PBE0@PBE run on ordered WS1.5Se0.5, 2D form finished: theoretical energy gap = 2.93 eV
r²SCAN run on Zn2Cd4SSe5 (P3m1, #156), -0.5% isotropic strain within the (0001) plane finished: volume per atom = 26.1 Å^3/atom